crystal	space group	case	functional	density of states within about 0.2 eV of the Fermi energy [states/eV per atom]
tetragonal Ti$_2$Nb$_2$WRu$_3$	P4mm, #99	-	DFT-HSE06	0.348
orthorhombic Ca$_2$LaPt$_2$PdGa$_3$	Amm2, #38	pressurized to 3 GPa	SCAN+rVV10	0.544